Simulation summary

DFT (r2SCAN) gives Ba2Pt4Ge3Bi in P-4m2 an average net Bader charge per Ba atom of 1.31 e, an average net Bader charge per Pt atom of -0.95 e, an average net Bader charge per Ge atom of 0.27 e and an average net Bader charge per Bi atom of 0.34 e.
DFT (r2SCAN) predicts that In3AuY3Ge2 in P-62m has an average net Bader charge per Y atom of 1.60 e, an average net Bader charge per Au atom of -1.43 e, an average net Bader charge per In atom of -0.11 e and an average net Bader charge per Ge atom of -1.52 e.